[r²SCAN+rVV10//rev-vdW-DF2] atomic H on the (111) facet of NiSi terminated by both Ni and Si, precovered with 8.6 CO per square nanometre, periodic surface cell of 1.16 square nanometres (remark: the same calculation in rev-vdW-DF2 missed its lab check on clean surfaces; the surface itself rearranges): formation energy relative to H₂(g) = -0.35 eV, ΔE_ads relative to the clean surface (positive = weaker adsorption) = 0.39 eV
[r²SCAN+rVV10] Q³ α-cristobalite SiO₂(101) surface (4.9 SiOH nm⁻²), band of the torsion of OH bonded to Si (one mode per cell) at the reacting site after the step O-H* + SiPh(OMe)3 → O-SiPh(OMe)2* + MeOH, slab model with a cell area of 1.6 nm² (remark: such values missed their lab check in r2SCAN+rVV10; the product may have lower forms): harmonic vibrational wavenumber ν̃ = 829 1/cm
[hybrid DFT (HSE06)] wurtzite AlN (P63mc), Ge on Al's site next to a vacancy of N, net spin 0 μB at charge -2 and 1 μB at charge -3 (remark: such values missed their lab check): E(q = -2, Req of q = -3) − E(q = -2, Req of q = -2) = 0.80 eV, Huang–Rhys factor S for relaxation in charge state -2 from the geometry of charge state -3 = 22, effective harmonic phonon energy of the q = -2 potential energy curve in the -2/-3 configuration coordinate diagram = 30 meV, E(q = -3, Req of q = -2) − E(q = -3, Req of q = -3) = 0.96 eV, Huang–Rhys factor S for relaxation in charge state -3 from the geometry of charge state -2 = 25, effective harmonic phonon energy of the q = -3 potential energy curve in the -2/-3 configuration coordinate diagram = 32 meV
[ωB97M-V/SMD//B3LYP-D4 with no outer waters] the aqueous equilibrium [Zr(OH)2(H2O)6]²⁺ + C6H6O ⇌ [Zr(C6H5O)(OH)(H2O)6]²⁺ + H2O, ligand, in any protonation state: phenolate (remark: not checked against measurements, and ωB97M-V/SMD's mean absolute error on binding constants is 9.3 log units): base-10 logarithm of the equilibrium constant at 25 °C = 1.0, standard Gibbs free energy of reaction at 25 °C = -6.0 kJ/mol
[PBEsol ΔSCF on r²SCAN+rVV10 geometries] monoclinic HfO₂ (-111) surface after fluorination (18.3 × 10¹⁴ F atoms/cm²), F atom (bonded to Hf of the surface) of reacted SF4 (split into F3S (with no bond to the surface) and F (on Hf)), surface coverage 0.76 nm⁻² (remark: not checked against measurements; the surface is metastable, as it has a lower form; other products may be lower): F 1s core-level shift vs. the mean of the 4 F atoms bonded to S in gas-phase SF₄ = -2.45 eV
[DFT (r2SCAN)] amorphous indium gallium zinc oxide with an atomic ratio of In:Ga:Zn = 1:3:2, In atom (bonded to 5 O; 2.78 Å from the defect) at interstitial H (charge +1; as a hydroxyl; nearest metals Zn at 2.5 Å, Zn at 2.5 Å, In at 2.6 Å, In at 2.7 Å and In at 2.8 Å) (remark: such values missed their lab check, which had only other elements; a learned potential made the glass): ¹¹⁵In NQCC (C_Q) = 216 MHz, electric-field-gradient (EFG) asymmetry η = 0.14
[DFT (r2SCAN)] amorphous indium gallium zinc oxide with an atomic ratio of In:Ga:Zn = 3:1:1, O atom (bonded to 2 In and 1 Ga; 3.46 Å from the defect) at interstitial H (charge -1; as a hydroxyl; nearest metals Ga at 2.4 Å, Ga at 2.4 Å, In at 3.0 Å, In at 3.0 Å and Zn at 3.3 Å) (remark: not checked against measurements; a learned potential made the glass; metals trap two of the electrons, and in HSE06 such forms are almost never as stable as charge +1; includes a lasting rearrangement of the glass; without the cell's charged background, about 0.2 eV higher per unit of positive charge; with the core hole its sign may differ): initial-state O 1s binding energy relative to the average for oxygen in the defect-free film = 0.19 eV, initial-state ΔBE(O 1s) vs. the same atom without the defect = -0.03 eV
[ωB97M-V//ωB97X-D3(BJ)] encounter complex in the gas-phase protolytic reaction of Ir(OH)₂F₄ with H₂O yielding Ir(OH)₃F₃ and HF, spin multiplicity 4 (remark: not checked against measurements; strong spin-orbit coupling is left out): H_rel (298 K, separated reactants as zero) = -51.9 kJ/mol
[transition-state theory with Eckart tunneling on PW6B95-D3(BJ)//ωB97X-D3(BJ)] oxygen atom transfer between Pt(CH₃)₂(CO)₂ and N₂O to give PtO(CH₃)₂(CO)₂ and N₂ in the gas phase (remark: the same calculation in ωB97M-V missed its lab check on rates; a far lower saddle may exist): log10 k at 100 °C (high-pressure limit, k in cm³ molecule⁻¹ s⁻¹) = -44.4, log10 k at 200 °C (high-pressure limit, k in cm³ molecule⁻¹ s⁻¹) = -37.7, log10 k at 300 °C (high-pressure limit, k in cm³ molecule⁻¹ s⁻¹) = -33.3, log10 k at 400 °C (high-pressure limit, k in cm³ molecule⁻¹ s⁻¹) = -30.2
[r²SCAN with semicore states] amorphous indium-gallium oxide (2:1 In:Ga), O atom (bonded to 3 In and 1 Ga at 1.93 to 2.25 Å), quenched sample no. 4, free of defects (remark: such values missed their lab check; a learned potential made the glass): nuclear quadrupole coupling constant C_Q of ¹⁷O = 2.33 MHz
[optB88-vdW//rev-vdW-DF2] chd(ads) → cyclo[CH₂CHCHCHCHCH](ads) + H(ads) on CH₂CHCH₂-precovered Rh(111) (3.0 CH₂CHCH₂ per nm²), 1.01 nm² cell, chd: 1,3-cyclohexadiene (remark: the same calculation in rev-vdW-DF2 missed its lab check on clean surfaces' barriers; the barrier may be too high, as the path starts above the reactants' lowest state; the layer rearranges into a higher form than its reference, and a lower one may exist; the clean surface's value is doubtful): ΔEa,app (covered − clean), with gas-phase reference states = 1.29 eV
[r²SCAN on HSE06 geometries] monoclinic ZrO2 (P21/c), Ge on Zr's site next to Hf on Zr's site, charge +1, spin 1/2, about C1 symmetry, nucleus: O with 3 Zr at 2.15 to 2.27 Å and 1 Hf at 2.26 Å, 2.52 Å from the atom with the most spin: eQV_zz/h at the ¹⁷O nucleus = -0.67 MHz, spin-up minus spin-down electron count in the atom's Voronoi cell = 0.025 electrons
[DD-r²SCAN] rutile GeO₂, Cd replacing Ge (Cd_Ge), μ_tot(q = -1) = 1 μB, μ_tot(q = -2) = 0 μB (remark: such barriers missed their lab check, and real ones can be far lower): classical barrier to electron trapping by the defect in charge state -1, from configuration-coordinate curves = 1.40 eV, Marcus electron-capture barrier, q = -1 = 1.72 eV, Marcus barrier for valence-band hole capture by the -2 charge state = 0.38 eV
[PBE0-D3(BJ)//ωB97X-D3(BJ)] the gas-phase dissociative electron attachment e⁻ + MnCp(CO)2(PF3) → Mn(CO)2(PF3) + Cp⁻ (remark: not checked against measurements; the double hybrid and the other functionals disagree): reaction threshold energy from thermochemistry at 0 K = 2.77 eV
[HSE06 on r²SCAN geometries] interstitial Sb in amorphous AlN, q = +1, mean over supercells (remark: not checked against measurements; a learned potential made the glass; a lower path may be missing): Em for migration 10 Å away from the lowest-energy site = 5.59 eV
[binary-encounter-Bethe (BEB) theory on G0W0 levels//ωB97X-D3(BJ)] gaseous OsOF, name: fluorooxoosmium (remark: not checked against measurements): Maxwellian-averaged ionization rate coefficient at an electron temperature of 2 eV = 2.9e-16 m³/s, Maxwellian-averaged ionization rate coefficient at an electron temperature of 3 eV = 2.1e-15 m³/s, Maxwellian-averaged ionization rate coefficient at an electron temperature of 5 eV = 1.2e-14 m³/s, Maxwellian-averaged ionization rate coefficient at an electron temperature of 10 eV = 5.9e-14 m³/s
[hybrid DFT (HSE06)] zincblende GaP (F-43m), Hf replacing Ga (Hf_Ga), lowest-energy configuration for each charge state (remark: not checked against measurements): hydrostatic strain-induced shift in formation energy for charge state q = +1 at ΔV/V = -1.5%, with EF at the valence band maximum = 108 meV, hydrostatic strain-induced shift in formation energy for charge state q = +1 at ΔV/V = +1.5%, with EF at the valence band maximum = -103 meV, E_f(ε) − E_f(0) for charge state q = +1 with EF at the VBM, biaxial strain ε = -2% in the (001) plane, most favorable orientation = 229 meV, E_f(ε) − E_f(0) for charge state q = +1 with EF at the VBM, biaxial strain ε = +2% in the (001) plane, most favorable orientation = -32 meV, change in defect formation energy at -1% strain under uniaxial stress along [110] for charge state +1, most favorable orientation, Fermi level at the VBM = 96 meV, change in defect formation energy at +1% strain under uniaxial stress along [110] for charge state +1, most favorable orientation, Fermi level at the VBM = -8 meV
[binary-encounter-Bethe (BEB) theory on G0W0 levels//ωB97X-D3(BJ)] gaseous CoCp(CO)(OH2), name: aqua(carbonyl)(cyclopentadienyl)cobalt (remark: not checked against measurements; a ground state's spin is unsure): Maxwellian-averaged ionization rate coefficient at an electron temperature of 2 eV = 1.2e-15 m³/s, Maxwellian-averaged ionization rate coefficient at an electron temperature of 3 eV = 6.5e-15 m³/s, Maxwellian-averaged ionization rate coefficient at an electron temperature of 5 eV = 3.3e-14 m³/s, Maxwellian-averaged ionization rate coefficient at an electron temperature of 10 eV = 1.5e-13 m³/s
[RPBE//rev-vdW-DF2] AlH(CH3)2 adsorbed on Al/Ni-terminated NiAl(110) precovered with 7.5 CH3 per nm², 0.94 nm² cell (remark: the same calculation in rev-vdW-DF2 missed its lab check on clean surfaces; the layer rearranges into a lower form than its reference; an adsorbed state may be short-lived): ΔE_ads (negative for stable adsorption) = 0.32 eV, ΔE_ads relative to the clean surface (positive = weaker adsorption) = 1.38 eV
[harmonic transition-state theory on optB88-vdW//rev-vdW-DF2] SiH(CH₃)₃* → Si(CH₃)₃* + H* on acac-precovered Ir(111) (3.1 acac/nm²), 1.61 nm² cell, acac: acetylacetonate (remark: the same calculation in rev-vdW-DF2 missed its lab check on clean surfaces' barriers; the layer has a lower arrangement that the search missed; the barrier may be too high, as the path starts above the reactants' lowest state; the layer rearranges into a higher form than its reference, and a lower one may exist; the search may have missed a lower arrangement of the layer; may be too fast, as any rise to the separated fragments isn't counted): base-10 logarithm of the forward reaction rate constant in s⁻¹ at 200 °C = -3.7, base-10 logarithm of the forward reaction rate constant in s⁻¹ at 300 °C = -1.4, base-10 logarithm of the forward reaction rate constant in s⁻¹ at 400 °C = 0.2, log10 of the reactive uptake coefficient at 300 °C, excluding site blocking by the layer = -13.4
[hybrid DFT (HSE06)] Zn_Sn + V_S complex in suspended monolayer 1T-SnS₂ (remark: such values missed their lab check): ε(0/-1) − Ev = 2.62 eV, Ec − ε(0/-1) = -0.10 eV, charge-state transition energy E(0/-1) on the absolute vacuum scale = -4.82 eV, ε(-1/-2) − Ev = 2.90 eV, Ec − ε(-1/-2) = -0.38 eV, charge-state transition energy E(-1/-2) on the absolute vacuum scale = -4.54 eV
[optB88-vdW//rev-vdW-DF2] NH₂NH/Ru(10-15) precovered with p-cymene at a density of 0.6 nm⁻², 1.69 nm² cell, cymene: p-cymene (remark: the same calculation in rev-vdW-DF2 missed its lab check on clean surfaces; the search may have missed a lower arrangement of the layer; the clean surface was searched harder than the layer; the clean surface's cell may differ in width): ΔE_ads relative to the clean surface (positive = weaker adsorption) = 0.32 eV
[r²SCAN+rVV10 with HSE06 band edges] Al₂AsSb (P-4m2), Sn replacing Al (Sn_Al), alloy with ordered site occupancies, growth conditions best suited to forming the defect, μ_Sn − μ_Sn(elemental) = -0.01 eV, μ_Al − μ_Al(elemental) = -0.48 eV (remark: not checked against measurements): ΔEf(q = +1) with the Fermi energy at the VBM = -0.25 eV, midgap formation energy = 0.41 eV
[DFT (r2SCAN)] InP (F-43m), Ni on In's site at the P core of the perfect 60° dislocation, Burgers vector 1/2⟨110⟩, line along ⟨110⟩, glide plane (111), core structure: glide set, with a 5/7 ring and a single period, one defect per 16.7 Å of line (remark: not checked against measurements): (0/-1) transition level above the bulk valence band maximum for the defect in bulk material = 0.40 eV
[DFT (r2SCAN)] interstitial Sn in amorphous LaAlO₃, net charge +2, Fermi energy at midgap, cell average over ground-state sites (remark: not checked against measurements; a learned potential made the glass): E_sol vs. bulk Sn = 0.81 eV, solution energy relative to a free Sn atom = -2.31 eV
[rev-vdW-DF2] MoBr₄ on the Si-terminated tetragonal MoSi₂(112) surface at an initial Cl coverage of 8.1 atoms/nm², periodic surface cell of 1.24 square nanometres (remark: the surface itself rearranges; the layer has a lower arrangement that the search missed; may include a further rebuilding of the surface): largest Mo-Br bond length inside the adsorbate = 2.40 Å
[DFT (PBEsol)] perovskite BaZrO3 with 1 W for Zr and 1 Ba vacancy in 8 formula units, lowest arrangement found, stress-free, space group R3m (remark: not checked against measurements): minimum Γ-point optical phonon wavenumber (39-atom cell, without LO/TO splitting) = 60 1/cm, highest zone-centre optical phonon frequency in the 39-atom cell without LO-TO splitting = 827 1/cm
[RPBE] defect-free single crystal of face-centered cubic Cu, mode I loading normal to (55-1) at 0 K, fixed cross-section, no shear, slip suppressed by the minimum cell size, tension positive: σn at ε = 0% = 0.1 GPa, σn at ε = 3% = 4.8 GPa, σn at ε = 6% = 8.5 GPa, σn at ε = 9% = 11.4 GPa, σn at ε = 12% = 13.5 GPa, σn at ε = 15% = 14.7 GPa
[DFT (PBEsol)] perovskite CaTiO3 with 4 La for Ca and 4 Sc for Ti in 8 formula units, one quasi-random cell, stress-free (remark: not checked against measurements; the perovskite cell's tilts and polarity may come from its cation order): excess energy over a mechanical mixture of 0.5 perovskite CaTiO₃ and 0.5 perovskite LaScO₃ = 62.4 meV per formula unit
[BEEF-vdW on rev-vdW-DF2 geometries] bare Al(111), ordered monolayer of the thiol C11H24OS (R-SH → RS* + ½ H2, R = 11-hydroxyundecyl), 3.63 molecules per nm², 1 per cell (remark: not checked against measurements): Φ_bare = 4.28 eV
[PBE0-D3(BJ)/SMD//B3LYP-D4] aqueous oxidation of the Si-Ge bond of SiH-Ge at a corner of a ten-atom cage cut from silicon and capped with H, as on a (111) face, with Si elsewhere (a cluster model of SiGe) by peracetic acid, 3 extra explicit waters, c(etchant) = 1 mol/L, oxidation in one step (remark: this method missed its lab check): free energy of the pre-reaction complex with respect to the isolated reactants at 25 °C = 22.1 kJ/mol, ΔGTS relative to separated reactants, Si-O formation, Ge-O formation, Si-Ge scission, O-O scission and H transfer, 25 °C = 106.5 kJ/mol, free energy of the product complex with respect to the isolated reactants at 25 °C = -357.3 kJ/mol
[G0W0@ωB97X-D3(BJ)//ωB97X-D3(BJ)] gaseous GeF(hmds), name: (bis(trimethylsilyl)amido)fluorogermanium: negative of the energy of occupied level 19 relative to vacuum, counted from the highest, degenerate levels grouped = 15.3 eV, negative of the energy of occupied level 20 relative to vacuum, counted from the highest, degenerate levels grouped = 16.5 eV, negative of the energy of occupied level 21 relative to vacuum, counted from the highest, degenerate levels grouped = 17.3 eV